| compound | space group | system | theory | remark | result |
|---|---|---|---|---|---|
| bilayer of α-In2Se3-type Al2Se3 (fourfold side down) on α-In2Se3-type Al2Se3 (fourfold side up) in AcBbA AcCbA stacking | - | stacking written from the bottom layer up, anion sites capitalized | DFT-LDA | not checked against measurements | energy relative to AcBbA BaAcB stacking 52.74 meV per unit cell; spacing of the atomic planes bounding the van der Waals gap 3.878 Å |
| hafnium nitride | Fm-3m | suspended 1.28 nm diameter [110]-oriented nanowire, periodic Hf18N18 cell of 36 atoms, current parallel to the wire, at 300 K | RPBE on rescaled r²SCAN geometries | not checked against measurements; another spin state competes | Sharvin conductance 3.78 G₀; area-normalized ballistic conductance 0.222 ×10¹⁵ S/m²; ratio of ballistic conductance per cross-sectional area to that of the bulk 0.196; electrical conductivity normalized to the bulk value for the same constant relaxation time 0.0577; majority-spin ballistic conductance fraction G_maj/(G_maj + G_min) 59 % |
| layered hexagonal (held flat) AlN with Li on 4.17% of the cation sites and Si on 8.33% of the cation sites | - | stress-free, one quasi-random Al42Si4Li2N48 cell | r²SCAN+rVV10 | - | effective coordination number of aluminum 4.7; average length of bonds to Al 1.940 Å; effective coordination number of silicon 4.4; average length of bonds to Si 1.821 Å; effective coordination number of lithium 4.7; average length of bonds to Li 2.055 Å |
| aluminum nitride | - | nickel-on-aluminum substitution (Ni_Al), q = -2, S = 1/2, n_def = 1 × 10²⁰ cm⁻³, no scattering by free electrons or holes | r²SCAN + T-matrix and Boltzmann transport | this method missed its lab check on dopants that give free carriers; the defect's scattering is probably a little low; leaves out scattering by the defect's spin or reorientation | mean phonon-defect scattering rate τ⁻¹ at 2 THz from the force-constant perturbation VK alone 0.49 ns⁻¹; mean phonon-defect scattering rate τ⁻¹ at 3 THz from the force-constant perturbation VK alone 3.2 ns⁻¹; mean phonon-defect scattering rate τ⁻¹ at 4 THz from the force-constant perturbation VK alone 48 ns⁻¹; mean phonon-defect scattering rate τ⁻¹ at 6 THz from the force-constant perturbation VK alone 94 ns⁻¹; mean phonon-defect scattering rate τ⁻¹ at 8 THz from the force-constant perturbation VK alone 130 ns⁻¹; mean phonon-defect scattering rate τ⁻¹ at 12 THz from the force-constant perturbation VK alone 130 ns⁻¹ |
| gaseous SnMe3(SMe) | - | name: (methanethiolato)trimethyltin | binary-encounter-Bethe (BEB) theory on G0W0 levels//ωB97X-D3(BJ) | not checked against measurements | electron-impact ionisation rate coefficient for Maxwellian electrons at kT = 2 eV 8.1e-16 m³/s; electron-impact ionisation rate coefficient for Maxwellian electrons at kT = 3 eV 5.9e-15 m³/s; electron-impact ionisation rate coefficient for Maxwellian electrons at kT = 5 eV 3.5e-14 m³/s; electron-impact ionisation rate coefficient for Maxwellian electrons at kT = 10 eV 1.7e-13 m³/s |
| α-cristobalite SiO2(101) at a single-silanol coverage of 4.9 groups/nm² | - | etch step (*O)3SiF + HF(g) → (*O)2SiF2 + *OH (HF breaking the Si-O back bond; biaxially strained by -4%), 1.50 nm² slab model | transition-state theory on RPBE//r²SCAN+rVV10 | r2SCAN+rVV10 missed its lab check on barriers | log10 of the forward rate per vacant site (s⁻¹) from the gas at a reactant partial pressure of 1 Torr and 25 °C -20.2; log10 of the forward rate per vacant site (s⁻¹) from the gas at a reactant partial pressure of 1 Torr and 250 °C -10.5; log10 of the forward rate per vacant site (s⁻¹) from the gas at a reactant partial pressure of 1 Torr and 600 °C -5.3; log10 of the rate constant in s⁻¹ for reaction from the adsorbed state at 25 °C -15.8; log10 of the rate constant in s⁻¹ for reaction from the adsorbed state at 250 °C -3.7; log10 of the rate constant in s⁻¹ for reaction from the adsorbed state at 600 °C 2.7 |
| gas-phase reaction GaMe2(SiCl3) → GaMe2 + SiCl3 | - | - | a collision-limit estimate on PBE0-D3(BJ) | not checked against measurements | log10(k∞,max/s⁻¹) at 200 °C -13.6; log10(k∞,max/s⁻¹) at 300 °C -7.9; log10(k∞,max/s⁻¹) at 400 °C -4.0 |
| the reaction CH3CCHC(CH2)O* → CH2CCHC(CH2)O* + H* on Al-terminated NiAl(100) | - | - | harmonic transition-state theory on rev-vdW-DF2 | this method missed its lab check on barriers | base-10 logarithm of the forward reaction rate constant in s⁻¹ at 200 °C 7.3; base-10 logarithm of the forward reaction rate constant in s⁻¹ at 300 °C 8.3; base-10 logarithm of the forward reaction rate constant in s⁻¹ at 400 °C 9.0; base-10 logarithm of the per-site reverse rate constant in s⁻¹ at 300 °C and unit coverages 3.8 |
| interstitial O atom near the interface of HfO2 with GaN(0001) | - | 1.0 Å into the amorphous HfO2 from interface 1, the Ga face, (0001), of GaN against HfO2, bonded to 2 Ga + 1 N at charge +2, bonded to 1 Ga + 2 Hf at charge -2 | TASK | one site in one model; a metastable level in HSE06; its depth differs with its charge; the same calculation in HSE06 missed its lab check | (+2/+1) charge transition level above the VBM of GaN 0.30 eV |
| amorphous In-Ga-O with In:Ga = 1:5 | - | O atom (bonded to 4 Ga at 1.90 to 2.13 Å), melt-quench model no. 5, without defects | HSE06 on r²SCAN geometries | such values missed their lab check; a learned potential made the glass | electric quadrupole coupling constant C_Q of the O-17 nucleus -2.88 MHz |
| the reaction Ir(EtCp)(cod)* → Ir(EtCp)* + cod* on Ir(111) precovered with 3.7 CO per nm² | - | 1.61 nm² cell, cod: 1,5-cyclooctadiene | harmonic transition-state theory on optB88-vdW//rev-vdW-DF2 | the same calculation in rev-vdW-DF2 missed its lab check on clean surfaces' barriers; the barrier may be too high, as the path starts above the reactants' lowest state; a lower path, on which other bonds change too, may exist; DFT didn't follow the whole path; may be too fast, as any rise to the separated fragments isn't counted | base-10 logarithm of the forward reaction rate constant in s⁻¹ at 200 °C -6.3; base-10 logarithm of the forward reaction rate constant in s⁻¹ at 300 °C -2.9; base-10 logarithm of the forward reaction rate constant in s⁻¹ at 400 °C -0.4; log10 γ (reaction probability per gas-phase collision with the surface, no blocking by the layer, 300 °C) -6.5 |
| the gas-phase dissociative ionization e⁻ + AcOnBu → CH3CH2CH2CH2O + CH3CO⁺ + 2 e⁻ | - | parent molecule: butyl acetate | CCSD(T)//ωB97X-D3(BJ) | - | thermochemical threshold at 0 K 11.20 eV |
| gallium nitride | - | iron–beryllium defect pair (Fe_Ga–Be_i), charge +1, spin 2, about Cs symmetry, nucleus: N with 1 Be at 1.65 Å, 3 Ga at 1.98 to 2.03 Å and 1 Fe at 2.19 Å, 2.19 Å from the atom with the most spin, mean of 2 alike | HSE | - | ¹⁴N Fermi contact hyperfine constant 4.06 MHz; dipolar hyperfine coupling T of ¹⁴N (A∥ = A_iso + 2T) 0.75 MHz; ∫(ρ↑ − ρ↓) dV over the atom's Voronoi cell 0.051 electrons; PAW-sphere s spin population of the atom 0.006 electrons; local p-channel spin population (PAW-sphere projection) 0.028 electrons |
| titanium diboride | P6/mmm | zinc diffusing by the vacancy mechanism, substitutional on the Ti site, paired with V_Ti | RPBE on r²SCAN geometries | not checked against measurements; may not be converged with the cell's size | solute–vacancy binding energy (positive = attractive) -0.06 eV |
| alpha-PdCl2(110) | - | ligand transfer Cl* + Hacac → acac* + HCl, which hands acac to a top Pd atom (originally bonded to 4 Cl), A = 1.55 nm² per surface cell | RPBE//r²SCAN+rVV10 | r2SCAN+rVV10 missed its lab check on barriers; a lower path may exist; the saddle may be that of another motion | energy barrier from the adsorbed state 1.66 eV; relative energy of the transition state, with the separated reactants as zero 2.02 eV; ETS − E_intermediate for the reverse step 0.13 eV |
| ordered Hf0.5Zr0.5O2 | Pc | lanthanum–titanium defect pair (La_Zr–Ti_Hf), polar orthorhombic, layer-by-layer Hf/Zr ordering on (001), defect charge -1 | r²SCAN | such values missed their lab check, which had only other elements | initial-state ΔBE(Zr 3d) vs. defect-free crystal (single atom at r = 3.4 Å from defect center) -0.27 eV |